Calculated properties

crystal	space group	case	functional	remark	result
MgBeSn2P4	I-4	C on P's site	r²SCAN with HSE06 band edges	further charges may be stable	(0/-) level relative to the valence band maximum 0.09 eV; (0/-) level's depth below the conduction band minimum 1.79 eV
Y3CuGeSe7	P63, #173	terbium-on-yttrium substitution (TbY)	r²SCAN with HSE06 band edges	4f levels left out	(+/0) level relative to the valence band maximum 0.03 eV; (+/0) level's depth below the conduction band minimum 2.04 eV
O1-nickel dioxide	P-3m1, #164	native nickel interstitial (Ni_{i}), in equilibrium with the competing phases the host would decompose into	r²SCAN+rVV10 with HSE06 band edges	-	E_form at the VBM (q = +4) -3.34 eV; E_form at the VBM (q = +3) -2.76 eV; E_form at the VBM (q = +2) -2.55 eV
(Ga0.875Al0.125)2Se3	Cc, #9	chemically disordered alloy	r2SCAN	-	mean first-shell distance R for Ga–Se pairs 2.43 Å; mean first-shell distance R for Al–Se pairs 2.41 Å